DFT results

AgZn₈ [C2/m]
functional: r²SCAN
Ag 4d orbital occupancy per atom: 9.8
normalized first moment of the occupied Ag 4d projected density of states about E_F: -5.96 eV
Zn 3d orbital occupancy per atom: 10
normalized first moment of the occupied Zn 3d projected density of states about E_F: -8.17 eV

La₅Sn₃O [P6₃/mcm]
functional: r²SCAN
La 5d orbital occupancy per atom: 1.9
normalized first moment of the occupied La 5d projected density of states about E_F: -1.96 eV
La 4f orbital occupancy per atom: 0.1
normalized first moment of the occupied La 4f projected density of states about E_F: -1.58 eV
Sn 5s orbital occupancy per atom: 1.4
normalized first moment of the occupied Sn 5s projected density of states about E_F: -6.93 eV

Tl₃PuS₃ [P2₁/m]
functional: r2SCAN+rVV10
S 3p orbital occupancy per atom: 4.5
S 3p-band center vs. VBM (occupied states): -3.04 eV

BaAlF₆ [R3̄m]
functional: r²SCAN
Ba 5p orbital occupancy per atom: 5.9
normalized first moment of the occupied Ba 5p projected density of states about E_F: -8.10 eV
Al 3p orbital occupancy per atom: 0.5
normalized first moment of the occupied Al 3p projected density of states about E_F: -2.86 eV
F 2p orbital occupancy per atom: 5.6
normalized first moment of the occupied F 2p projected density of states about E_F: -1.60 eV

NbVRu₂Sb₂ [Pm]
functional: r²SCAN
Nb 4d orbital occupancy per atom: 4.1
Nb 4d-band center vs. VBM (occupied states): -2.24 eV
V 3d orbital occupancy per atom: 3.8
V 3d-band center vs. VBM (occupied states): -1.48 eV
Ru 4d orbital occupancy per atom: 7.5
Ru 4d-band center vs. VBM (occupied states): -2.51 eV

Hf₄Zn₂Al₅ [P2/m]
functional: r²SCAN
Hf 5d orbital occupancy per atom: 3.4
normalized first moment of the occupied Hf 5d projected density of states about E_F: -2.04 eV
Zn 3d orbital occupancy per atom: 9.9
normalized first moment of the occupied Zn 3d projected density of states about E_F: -7.53 eV
Al 3p orbital occupancy per atom: 2.3
normalized first moment of the occupied Al 3p projected density of states about E_F: -3.07 eV

LaRh3Sn2 [P6/mmm]
functional: r²SCAN
La 5d orbital occupancy per atom: 1.9
normalized first moment of the occupied La 5d projected density of states about E_F: -2.56 eV
La 4f orbital occupancy per atom: 0.2
normalized first moment of the occupied La 4f projected density of states about E_F: -1.72 eV
Rh 4d orbital occupancy per atom: 8.4
normalized first moment of the occupied Rh 4d projected density of states about E_F: -2.38 eV

YScMg4 [F-43m]
functional: r²SCAN
Y 4d orbital occupancy per atom: 2.5
normalized first moment of the occupied Y 4d projected density of states about E_F: -1.17 eV
Sc 3d orbital occupancy per atom: 1.9
normalized first moment of the occupied Sc 3d projected density of states about E_F: -0.81 eV

BiAuO3 [Pnma]
functional: r2SCAN+rVV10
Bi 6s orbital occupancy per atom: 1.8
Bi 6s-band center vs. VBM (occupied states): -8.45 eV
Bi 6p orbital occupancy per atom: 1.3
Bi 6p-band center vs. VBM (occupied states): -3.70 eV
Au 5d orbital occupancy per atom: 8.8
Au 5d-band center vs. VBM (occupied states): -4.38 eV

YbOsO₃ [Cmcm]
functional: r²SCAN
O 2p orbital occupancy per atom: 4.9
normalized first moment of the occupied O 2p projected density of states about E_F: -5.54 eV

FrLiMgSe₂ [I4̄m2]
functional: r2SCAN+rVV10
Se 4p orbital occupancy per atom: 5.4
Se 4p-band center vs. VBM (occupied states): -1.09 eV

V₃Fe₂Pt₃ [Immm]
functional: r²SCAN
V 3d orbital occupancy per atom: 3.9
normalized first moment of the occupied V 3d projected density of states about E_F: -1.90 eV
Fe 3d orbital occupancy per atom: 6.6
normalized first moment of the occupied Fe 3d projected density of states about E_F: -3.11 eV
Pt 5d orbital occupancy per atom: 8.9
normalized first moment of the occupied Pt 5d projected density of states about E_F: -4.06 eV

Ti₆Ir₅Zn [C2/m]
functional: r²SCAN
Ti 3d orbital occupancy per atom: 2.9
normalized first moment of the occupied Ti 3d projected density of states about E_F: -2.62 eV
Ir 5d orbital occupancy per atom: 8.0
normalized first moment of the occupied Ir 5d projected density of states about E_F: -3.67 eV
Zn 3d orbital occupancy per atom: 9.9
normalized first moment of the occupied Zn 3d projected density of states about E_F: -7.57 eV

PrCuGa₃ [I4mm]
functional: r²SCAN
Pr 5d orbital occupancy per atom: 2.3
normalized first moment of the occupied Pr 5d projected density of states about E_F: -2.37 eV
Cu 3d orbital occupancy per atom: 9.7
normalized first moment of the occupied Cu 3d projected density of states about E_F: -3.62 eV
Ga 4s orbital occupancy per atom: 1.1
normalized first moment of the occupied Ga 4s projected density of states about E_F: -6.55 eV

Ca₂Pd₂AgIn₅ [P4/mbm]
functional: r²SCAN
Pd 4d orbital occupancy per atom: 9.4
normalized first moment of the occupied Pd 4d projected density of states about E_F: -3.21 eV
Ag 4d orbital occupancy per atom: 9.8
normalized first moment of the occupied Ag 4d projected density of states about E_F: -4.84 eV
In 5s orbital occupancy per atom: 1.2
normalized first moment of the occupied In 5s projected density of states about E_F: -5.65 eV

Zn₄B₆O₁₂Se [I4̄3m]
functional: r²SCAN
Zn 3d orbital occupancy per atom: 10
Zn 3d-band center vs. VBM (occupied states): -4.30 eV
B 2p orbital occupancy per atom: 1.1
B 2p-band center vs. VBM (occupied states): -5.99 eV
O 2p orbital occupancy per atom: 5.0
O 2p-band center vs. VBM (occupied states): -3.49 eV

La₂Pt₃Zn [Fmmm]
functional: r²SCAN
La 5d orbital occupancy per atom: 2.1
normalized first moment of the occupied La 5d projected density of states about E_F: -3.00 eV
La 4f orbital occupancy per atom: 0.2
normalized first moment of the occupied La 4f projected density of states about E_F: -2.37 eV
Pt 5d orbital occupancy per atom: 9.1
normalized first moment of the occupied Pt 5d projected density of states about E_F: -3.20 eV

RbBi2CuBr8 [P-1]
functional: r2SCAN+rVV10
Rb 4p orbital occupancy per atom: 6.0
Rb 4p-band center vs. VBM (occupied states): -10.23 eV
Bi 6s orbital occupancy per atom: 2.0
Bi 6s-band center vs. VBM (occupied states): -10.67 eV
Bi 6p orbital occupancy per atom: 2.0
Cu 3d orbital occupancy per atom: 9.8

ZnGa₂Bi₂ [P4/mbm]
functional: r²SCAN
Bi 6s orbital occupancy per atom: 1.8
normalized first moment of the occupied Bi 6s projected density of states about E_F: -10.83 eV
Bi 6p orbital occupancy per atom: 3.1
normalized first moment of the occupied Bi 6p projected density of states about E_F: -2.72 eV

La₂GaSi₃ [Pmm2]
functional: r²SCAN
Ga 4p orbital occupancy per atom: 2.1
normalized first moment of the occupied Ga 4p projected density of states about E_F: -3.54 eV
Si 3p orbital occupancy per atom: 2.8
normalized first moment of the occupied Si 3p projected density of states about E_F: -3.79 eV

CaMgIrGe₂ [I4̄m2]
functional: r²SCAN
Ir 5d orbital occupancy per atom: 8.3
normalized first moment of the occupied Ir 5d projected density of states about E_F: -2.58 eV
Ge 4s orbital occupancy per atom: 1.5
normalized first moment of the occupied Ge 4s projected density of states about E_F: -9.08 eV
Ge 4p orbital occupancy per atom: 3.5
normalized first moment of the occupied Ge 4p projected density of states about E_F: -3.12 eV

LaMgIn₅ [P4/mmm]
functional: r²SCAN
In 5p orbital occupancy per atom: 2.0
normalized first moment of the occupied In 5p projected density of states about E_F: -2.67 eV

Hf₆RhIr₅ [C2/m]
functional: r²SCAN
Hf 5d orbital occupancy per atom: 2.9
normalized first moment of the occupied Hf 5d projected density of states about E_F: -3.04 eV
Rh 4d orbital occupancy per atom: 8.3
normalized first moment of the occupied Rh 4d projected density of states about E_F: -2.77 eV
Ir 5d orbital occupancy per atom: 8.0
normalized first moment of the occupied Ir 5d projected density of states about E_F: -3.26 eV

La₃Au₃Al [C2/m]
functional: r²SCAN
Al 3p orbital occupancy per atom: 2.3
normalized first moment of the occupied Al 3p projected density of states about E_F: -2.60 eV

GaPuO₃ [Pnma]
functional: r2SCAN+U
Ga 4s orbital occupancy per atom: 0.4
Ga 4s-band center vs. VBM (occupied states): -8.16 eV
Ga 4p orbital occupancy per atom: 0.7
Ga 4p-band center vs. VBM (occupied states): -6.07 eV
Pu 6d orbital occupancy per atom: 1.1
Pu 6d-band center vs. VBM (occupied states): -5.05 eV

MgAu₃Zn₃ [R3̄]
functional: r²SCAN
Au 5d orbital occupancy per atom: 9.8
normalized first moment of the occupied Au 5d projected density of states about E_F: -5.06 eV
Zn 3d orbital occupancy per atom: 10
normalized first moment of the occupied Zn 3d projected density of states about E_F: -7.62 eV

Sc₅Fe₂Ag [I4/mcm]
functional: r²SCAN
Sc 3d orbital occupancy per atom: 1.9
normalized first moment of the occupied Sc 3d projected density of states about E_F: -1.38 eV
Fe 3d orbital occupancy per atom: 6.8
normalized first moment of the occupied Fe 3d projected density of states about E_F: -2.42 eV
Ag 4d orbital occupancy per atom: 9.7
normalized first moment of the occupied Ag 4d projected density of states about E_F: -5.29 eV

Ti₂In [Cmcm]
functional: r²SCAN
Ti 3d orbital occupancy per atom: 2.9
normalized first moment of the occupied Ti 3d projected density of states about E_F: -1.10 eV
In 5s orbital occupancy per atom: 1.2
normalized first moment of the occupied In 5s projected density of states about E_F: -6.05 eV
In 5p orbital occupancy per atom: 2.6
normalized first moment of the occupied In 5p projected density of states about E_F: -2.48 eV

Pa₂N₂Po [I4/mmm]
functional: r²SCAN
Pa 6d orbital occupancy per atom: 1.9
normalized first moment of the occupied Pa 6d projected density of states about E_F: -4.57 eV
Pa 5f orbital occupancy per atom: 1.7
normalized first moment of the occupied Pa 5f projected density of states about E_F: -2.05 eV
N 2p orbital occupancy per atom: 3.7
normalized first moment of the occupied N 2p projected density of states about E_F: -4.50 eV

Ba₄GaO [P2₁/m]
functional: r²SCAN
Ba 5p orbital occupancy per atom: 5.9
normalized first moment of the occupied Ba 5p projected density of states about E_F: -14.24 eV
Ga 4s orbital occupancy per atom: 1.7
normalized first moment of the occupied Ga 4s projected density of states about E_F: -5.30 eV
Ga 4p orbital occupancy per atom: 3.3
normalized first moment of the occupied Ga 4p projected density of states about E_F: -0.58 eV

BaCaGe [Pnma]
functional: r²SCAN
Ba 5p orbital occupancy per atom: 6.0
Ba 5p-band center vs. VBM (occupied states): -13.82 eV
Ge 4s orbital occupancy per atom: 1.7
Ge 4s-band center vs. VBM (occupied states): -7.10 eV
Ge 4p orbital occupancy per atom: 4.4
Ge 4p-band center vs. VBM (occupied states): -0.85 eV

V₆W₅Al [Cmmm]
functional: r²SCAN
V 3d orbital occupancy per atom: 3.9
normalized first moment of the occupied V 3d projected density of states about E_F: -1.70 eV
W 5d orbital occupancy per atom: 5.1
normalized first moment of the occupied W 5d projected density of states about E_F: -2.24 eV
Al 3p orbital occupancy per atom: 2.6
normalized first moment of the occupied Al 3p projected density of states about E_F: -2.97 eV